Simulation summary

With rev-vdW-DF2, we obtain for Ni(CH2CHCH2)2 adsorbed on Si-terminated NiSi2(111) precovered with 2.6 N(CH3)2 per nm² (1.15 nm² cell) (remark: this method missed its lab check on clean surfaces) an adsorption energy, with more negative values meaning stronger binding of -2.12 eV and an E<sub>ads</sub> − E<sub>ads</sub>(clean surface), positive if weaker of 0.77 eV.
With DFT (r2SCAN), we obtain for an O atom (bonded to 2 In and 1 Ga; to 1 In and 2 Ga without the defect; 3.30 Å from the defect) at an O vacancy with one H 4.3 Å away (charge +1; as H on metal; the missing O was bonded to 1 In and 2 Ga; the metals nearest to the vacant site are Ga at 1.9 Å, In at 2.0 Å, Ga at 2.3 Å, In at 2.9 Å and Ga at 3.5 Å) in a-InGaO (In:Ga = 1:2) (remark: such values missed their lab check; a learned potential made the glass) a nuclear quadrupole coupling constant C_Q of ¹⁷O of 5.39 MHz and an electric field gradient asymmetry parameter of 0.72.
With DFT (r2SCAN), we obtain for W diffusion along the Σ11 (113)[1-10] symmetric tilt grain boundary in bcc Mo (remark: this method missed its lab check) a [1-10] diffusion activation energy, migration plus any defect formation of 2.34 eV, a [33-2] diffusion activation energy, migration plus any defect formation of 2.58 eV, an activation energy difference relative to bulk diffusion, along the easiest direction of -2.38 eV and an activation energy in the easiest direction minus the bulk value, plus the segregation energy of -2.36 eV.
Calculations on the reaction Sc(acac)3* → Sc(CH3C(O)CHC(CH2)O)(acac)2* + H* on Sc/Si-terminated ScSi(010) (axes c < a < b) (acac: acetylacetonate) with rev-vdW-DF2 (remark: this method missed its lab check) yield a barrier height from the adsorbed reactant to the transition state of 0.74 eV and a saddle-point energy with respect to the gaseous reactant of -4.68 eV.
With PBEsol ΔSCF on r2SCAN+rVV10 geometries, we obtain for an F atom (in a molecule with no bond to the surface; bonded to Cl) of intact adsorbed ClF3 on (OH + H)/Si(100)-(2×1) (one pair per dimer, all OH on one side of the row) (coverage 0.85 per nm²) (remark: not checked against measurements; the surface is metastable, as it has a lower form; at best metastable, as a reacted form is lower; less sure, as electrons probably drifted into a level that the hole pulls down; a charge-transfer final state, so the main line may lie higher) a F 1s core-level binding energy shift ΔE<sub>B</sub> referenced to F in the 1.61 Å F–Cl bond of the free ClF<sub>3</sub> molecule of -5.68 eV.
With LAK on r2SCAN geometries, we obtain for an O atom (bonded to 2 Ga and 1 Zn; 3.36 Å from the defect) at interstitial H (charge -1; as H on metal; nearest metals In at 1.8 Å, In at 3.0 Å, Ga at 3.1 Å, Ga at 3.2 Å and Ga at 3.2 Å) in amorphous phase of In-Ga-Zn-O with 1:4:1 cation stoichiometry (remark: such values missed their lab check; a learned potential made the glass; usually not the lowest form at this charge; includes a lasting rearrangement of the glass) a nuclear quadrupole coupling constant C_Q of ¹⁷O of 2.03 MHz.
Calculations on an O atom (neighbours Ga at 1.84 Å (which has 4 O), Zn at 2.01 Å (4 O), In at 2.11 Å (5 O); 3.6 Å from the defect) at an O vacancy holding one H (charge -1; as H on metal; the missing O was bonded to 4 Zn; nearest metals Zn at 1.8 Å, Zn at 1.9 Å, Zn at 2.1 Å, Zn at 2.1 Å and Ga at 3.5 Å) in amorphous phase of In-Ga-Zn-O with 5:1:6 cation stoichiometry with HSE06 on r2SCAN geometries (remark: such values missed their lab check; a learned potential made the glass; it may ionize in a larger cell; metals trap two of the electrons, and in HSE06 such forms are almost never as stable as charge +1) yield a nuclear quadrupole coupling constant C_Q of ¹⁷O of 5.69 MHz and an electric field gradient asymmetry parameter of 0.45.
With r2SCAN-D4/SMD//B3LYP-D4, we obtain for the cleavage of the Hf–O bond by H<sub>2</sub>O<sub>2</sub> (O–O bond retained) in water for the Hf(OH)F<sub>2</sub>-OHf(OH)<sub>3</sub> cluster model of HfO<sub>2</sub> (3 further explicit waters, etchant at 1 mol/L, a path on which the metal first binds the new group) (remark: this method missed its lab check; the metal has fewer neighbors than in many solids, so may react far more easily than its film; the metal may hold too few waters; ωB97M-V's barriers on metals are below measured ones; forms with a further bridge, which can be much lower, were left out) a Gibbs free energy barrier at 25 °C (largest rise from the reactants or any preceding minimum) of 62.6 kJ/mol and a log10 k (Eyring, per bond, k in s⁻¹, 25 °C, 1 M etchant) of 1.8.
Calculations on the band of the Si-O stretch of OH bonded to Si (mixed with the motion of the slab's own bonds; the lower in wavenumber of 2 such; one mode per cell) at the reacting site before the step O-HfCl3* + H2O2 → O-HfCl2(OOH)* + HCl (earlier: HfCl4 binds at O-H and loses Cl as HCl) on SiO<sub>2</sub>(101) (α-cristobalite, 4.9 single silanols/nm²) (1.6 nm² cell) with DFT-PBEsol (remark: not checked against measurements; rough, from few k-points) yield an infrared band strength per cell, summed over the two in-plane axes of 31 km/mol.
Calculations on the band of the bend of OH bonded to two Zn (mixed with the bend of OH bonded to Ga and In; the lower in wavenumber of 2 such; one mode per cell) at the reacting site after the step O-H* + AlMe3 → O-AlMe2* + CH4 on amorphous InGaZnO<sub>4</sub> with 6.9 OH/nm² (1.2 nm² cell) with DFT-PBEsol (remark: not checked against measurements; one small patch, and a learned potential made the glass; the product may have lower forms; rough, from few k-points) yield an infrared band strength per cell, summed over the two in-plane axes of 78 km/mol.
With LAK on r2SCAN geometries, we obtain for an In atom (bonded to 5 O; 3.10 Å from the defect) at an O vacancy holding two H (charge +2; as one H on metal and a hydroxyl; the missing O was bonded to 4 Zn; nearest metals Zn at 1.7 Å, Zn at 2.0 Å, Zn at 2.2 Å, Zn at 2.6 Å and In at 3.1 Å) in a-InZnO (In:Zn = 1:5) (remark: such values missed their lab check, which had only other elements; a learned potential made the glass; includes a lasting rearrangement of the glass) a ¹¹⁵In quadrupole coupling C_Q (eQV_zz/h) of -206 MHz.
Calculations on the beryllium-scandium pair (BeSi–ScSi) in 4H-silicon carbide (P6<sub>3</sub>mc, hexagonal) (4H polytype, charge 0, spin 1/2, on the quasi-cubic site of Si and the quasi-cubic site of Si, about C1 symmetry, nucleus: Si with 3 C at 1.81 to 1.83 Å, 2.93 Å from the atom with the most spin) with hybrid DFT (HSE06) (remark: the isotropic part lacks core polarization) yield an eigenvalue of A(²⁹Si) closest to zero of 2.69 MHz, an intermediate-magnitude principal value of the ²⁹Si hyperfine tensor of 3.21 MHz and a ²⁹Si principal hyperfine coupling constant of largest magnitude of -12.7 MHz.
With r2SCAN with HSE06 band edges, we obtain for an interstitial silicon atom (Si<sub>i</sub>) in boron nitride (BN) (F-43m, cubic) (remark: a lower state may be missing; the guest may have taken a host atom's site; an unsure finite-size correction) a zero-phonon line (ZPL) for electron capture at q = +2 of 3.19 eV, a relaxation energy E<sub>rel</sub> (electron capture, initial charge +2) of 1.26 eV, an average phonon energy for electron capture in charge state +2 of 81 meV, a lower bound on the Huang–Rhys factor S for electron capture in charge state +2 of 15.6, a classical NMP barrier (e⁻ capture, initial charge state +2) of 0.73 eV and a full width at half maximum of the emission band at 300 K for electron capture at charge +2 of 0.79 eV.
Calculations on a C atom (in C5H14NOSn; bonded to 3 H and N; one of 2 alike) of the adsorbed product of the step O-Sn(iPr)(NMe2)2* + H2O → O-Sn(iPr)(NMe2)(OH)* + HNMe2 (earlier: Sn(iPr)(NMe2)3 binds at O-H and loses NMe2 as HNMe2) on hydroxylated wurtzite ZnO(0001) (5.6 bridging OH/nm²) (coverage 0.92 per nm²) with PBEsol ΔSCF on r2SCAN+rVV10 geometries (remark: not checked against measurements; the slab has an unscreened polarization field; the product may have lower forms) yield a core-level C 1s binding-energy shift (relative to C bonded to 3 H and N in gaseous Sn(iPr)(NMe2)3) of -2.19 eV.
Calculations on yttrium- and hydrogen-doped tetragonal Hf<sub>0.5</sub>Zr<sub>0.5</sub>O<sub>2</sub> (space group P42/nmc) with Y on 6.25% of the cation sites and H on 3.12% of the anion sites (stress-free, one quasi-random Hf15Zr15Y2O62H2 cell) with DFT (LDA) (remark: the same calculation in r2SCAN+rVV10 missed its lab check) yield a total energy relative to the ferroelectric orthorhombic phase (Pca21) of 23.4 meV per formula unit.
With hybrid DFT (HSE06), we obtain for a rhenium-on-gallium substitution (ReGa) in β-gallium(III) oxide (C2/m, monoclinic) (charge +2, spin 1, on the Ga site with 6 O at a mean 2.00 Å, about C1 symmetry, nucleus: Re with 6 O at 1.88 to 2.05 Å, part of the defect and with the most spin) an atomic spin population (Voronoi partitioning) of 1.506 electrons, a local s-channel spin population (PAW-sphere projection) of 0.017 electrons, a PAW-sphere p spin population of the atom of 0.014 electrons and a d contribution to the site's PAW-sphere spin magnetisation of 1.560 electrons.
Calculations on a hydrogen-on-tellurium substitution (HTe) in cubic zinc telluride (charge +1, H relaxed off the site, like an interstitial beside a vacancy, no free-carrier scattering, 1e20 defects/cm³) with PBEsol (partly with r2SCAN force constants) + T-matrix and Boltzmann transport (remark: the same calculation in r2SCAN missed its lab check on dopants that give free carriers; the defect's scattering is probably a little low) yield a 300 K lattice thermal conductivity with phonon MFPs boundary-limited to 20 nm of 1.96 W/(m K), a 300 K lattice thermal conductivity with phonon MFPs boundary-limited to 100 nm of 3.22 W/(m K) and a 300 K lattice thermal conductivity with phonon MFPs boundary-limited to 1000 nm of 5.16 W/(m K).
Calculations on the sulfur-vacancy–fluorine complex near the interface of amorphous-HfO<sub>2</sub>-capped monolayer MoS<sub>2</sub> (1.5 Å into the monolayer MoS2 from interface 1) with r2SCAN+rVV10 (remark: one site in one model; not checked against measurements) yield a ΔE<sub>pass</sub> vs. F<sub>2</sub> molecules, Fermi level at the monolayer MoS<sub>2</sub> midgap (exothermic < 0) of -3.96 eV and a passivation reaction energy (negative if exothermic) from HF, releasing 1/2 H2 (Fermi level at mid-gap of monolayer MoS2) of -1.15 eV.
With RPBE + Boltzmann transport, we obtain for molybdenum monoboride (MoB) (I4<sub>1</sub>/amd, tetragonal) (remark: the same calculation in r2SCAN missed its lab check) a phonon-limited electrical resistivity along a at 673 K of 35.1 uOhm cm, an electrical resistivity due to phonon scattering at 673 K, current along c of 47.9 uOhm cm and a direction-averaged phonon-limited resistivity at 673 K of 38.5 uOhm cm.
Calculations on the reaction Si-N + H2 → Si-H + H-N of one molecule with one Si-N bond in Hf<sub>2</sub>Si<sub>2</sub>O<sub>5</sub>N<sub>2</sub> in non-crystalline form (at one 1.71 Å bond picked for a low transition state, with the attacked Si bonded to 2 O and 2 N, and the leaving N to 1 Si and 3 Hf at angles of 84°, 123° and 134° to the bond) with PBE0-D3(BJ) on r2SCAN+rVV10 geometries (remark: a learned potential made the glass) yield a calculated band gap E<sub>g</sub> at Γ of the pristine host (no molecule present) of 4.85 eV and a calculated cell bandgap at the Γ point with the molecule adjacent, prior to reaction of 4.87 eV.
Calculations on C_Si + H near the 4H-SiC/SiO<sub>2</sub> interface (polar faces) (1.4 Å into the 4H-SiC from interface 2, the C face, (000-1), of 4H-SiC against SiO2) with hybrid DFT (HSE06) (remark: one site in one model; not checked against measurements) yield an E<sub>b</sub> (positive = bound) vs. H_i at 7.0 Å depth in 4H-SiC, E<sub>F</sub> = (E<sub>V</sub> + E<sub>C</sub>)/2 of 4H-SiC of 1.65 eV and an E<sub>b</sub> (positive = bound) vs. H_i at 7.0 Å depth in 4H-SiC, E<sub>F</sub> = E<sub>CBM</sub> of 4H-SiC of 0.82 eV.
With r2SCAN+rVV10 on rev-vdW-DF2 geometries, we obtain for an ordered monolayer of the carboxylic acid C13H23F3O2 (R-COOH → RCOO* + ½ H2, R = 12,12,12-trifluorododecyl) on pristine RuAl(110) (3.99 molecules per nm², 1 per cell) (remark: this kind of calculation missed its lab check; r2SCAN+rVV10's magnetism here may be an artefact; such changes were mostly too negative) a ΔWF upon coating of 0.11 eV.
With hybrid DFT (HSE06), we obtain for the scandium-yttrium pair (ScHf–YZr) in HZO (HfZrO<sub>4</sub>) (Pc, monoclinic) (polar orthorhombic phase, Hf and Zr in alternate (001) planes, charge -1, spin 1/2, about C1 symmetry, nucleus: O with 1 Sc at 2.12 Å, 1 Hf at 2.17 Å and 1 Y at 2.37 Å, with the most spin) (remark: this charge is never the stable one) an isotropic ¹⁷O hyperfine constant A<sub>iso</sub> of -46.6 MHz, an electron–nuclear dipolar coupling constant T for ¹⁷O (A∥ = A<sub>iso</sub> + 2T) of -117 MHz, a ¹⁷O C<sub>Q</sub> of -13.6 MHz, an asymmetry parameter η of 0.10, an atomic spin population (Voronoi partitioning) of 0.777 electrons and a local s-channel spin population (PAW-sphere projection) of 0.011 electrons.
With r2SCAN molecular dynamics, we obtain for the recoil ejection of Cu from the surface of (110) surface of copper, initially bare, with 11.2 chlorine atoms added per square nanometer (kick along the outward normal to the Cu atom, which has 3 Cu-Cu and 3 Cu-Cl bonds to the surface and lies 0.84 Å below the highest atom, 0.72 nm² cell at 0 K) (remark: this method missed its lab check on differences between elements' cohesive energies; from the kinematics of one elastic head-on hit from behind, so not a sputtering threshold) a lowest helium-ion bombardment energy capable of producing the threshold recoil of 21.2 eV, a lowest neon-ion bombardment energy capable of producing the threshold recoil of 6.46 eV, a lowest argon-ion bombardment energy capable of producing the threshold recoil of 4.99 eV, a lowest krypton-ion bombardment energy capable of producing the threshold recoil of 4.82 eV, a lowest xenon-ion bombardment energy capable of producing the threshold recoil of 5.38 eV and a threshold electron energy for knock-on ejection of 122 keV.
With r2SCAN on HSE06 geometries, we obtain for the hafnium-titanium pair (HfAl–TiAl) in wurtzite aluminum nitride (charge 0, spin 1, about C1 symmetry, nucleus: Al with 4 N at 1.85 to 1.90 Å, 3.15 Å from the atom with the most spin) a quadrupole coupling constant C<sub>Q</sub>(²⁷Al) of 2.61 MHz and an atomic spin population (Voronoi partitioning) of 0.011 electrons.
With PBE0-D3(BJ)/SMD//B3LYP-D4, we obtain for F⁻-induced Mo–O bond scission in the MoO<sub>3</sub> model cluster MoO<sub>2</sub>(OH)-OMoO<sub>2</sub>OH in water (no further explicit waters, etchant at 1 mol/L, a path on which the metal first binds the new group) (remark: this method missed its lab check; the vibrations don't confirm a saddle; includes the metal's uptake of water; the metal may hold too few waters; with so few waters the separated reactants lie too high, so the etchant seems too reactive; forms with a further bridge, which can be much lower, were left out) a Gibbs free energy of TS2 (Mo–O bond cleavage) relative to the separated reactants at 25 °C of -82.3 kJ/mol.
With DD-r2SCAN, we obtain for a tungsten-on-titanium substitution (WTi) in antiferrodistortive STO (net spin 0 μB at charge +2 and 1 μB at charge +1) (remark: depends on the cell's size; may include a distortion of the host itself) a ΔQ in the one-dimensional configuration coordinate diagram (+2/+1) of 2.23 amu^½ Å and a largest atom displacement on changing charge state, +2/+1 of 0.10 angstrom.
Calculations on a Ga atom (bonded to 5 O; to 4 O without the defect; 2.71 Å from the defect) at interstitial H (charge -1; as a hydroxyl; nearest metals Ga at 2.3 Å, Ga at 2.6 Å, Ga at 2.7 Å, Zn at 3.0 Å and Ga at 3.2 Å) in a-GaZnO (Ga:Zn = 5:1) with HSE06 on r2SCAN geometries (remark: such values missed their lab check; a learned potential made the glass; metals trap two of the electrons; includes a lasting rearrangement of the glass) yield a ⁷¹Ga QCC (C_Q) of 12.1 MHz.
With HSE06//r2SCAN+rVV10, we obtain for the removal of one surface atom as H2O(g) on fluorinated anatase TiO2(001), with 4.7 terminal F per nm², after adsorbing 3.1 HF per nm² (1.28 nm² cell) (remark: not checked against measurements; a rebuilt layer, which a real surface needn't reach; an upper bound) a minimum removal energy over the sites sampled, any ligands coming from the surface of 0.97 eV.
With ωB97M-V/C-PCM//B3LYP-D4, we obtain for neutral Si–O bond hydrolysis in Si(OSiH<sub>3</sub>)(OH)<sub>2</sub>–OSiH<sub>3</sub> (SiO<sub>2</sub> cluster model) in water (2 further explicit waters, in pure water, associative path) (remark: this method missed its lab check; the change with temperature is unreliable) a lg(k/s⁻¹) per bond from Eyring theory in pure H2O at 80 °C of -3.4 and a lg(k/s⁻¹) per bond from Eyring theory in pure H2O at 160 °C of -2.4.
Calculations on the reaction SiH3Cl* → SiH3* + Cl* on Si-terminated TaSi2(10-12) precovered with 6.5 I per nm² (1.53 nm² cell) with harmonic transition-state theory on rev-vdW-DF2 (remark: this method missed its lab check on clean surfaces' barriers; the barrier may be far too high, as the path may not begin at the reactant's lowest pose; the surface itself rearranges; the search may have missed a lower arrangement of the layer) yield a log10(s<sub>r</sub>) at 300 °C, with s<sub>r</sub> the reactive sticking coefficient without blocking by the layer of -17.5.
Calculations on Cl substituting for Al at the coincidence θ-CuAl<sub>2</sub>–TaN interface (Al-terminated CuAl<sub>2</sub>(001), Ta-terminated WC-type TaN(0001)) (one solute atom per 1.08 nm², matched at 3:15 surface cells, rotated by 15°, TaN strained by 0.1% and -3.7%) with RPBE (remark: the same calculation in r2SCAN missed its lab check; an idealized interface, with no sites tried inside the TaN; the fracture surfaces are metastable; the conductor would break within itself first) yield a change in Griffith work of interfacial separation per solute atom (Rice-Wang, negative if embrittling), solute on the CuAl<sub>2</sub> fracture surface of -2.55 eV.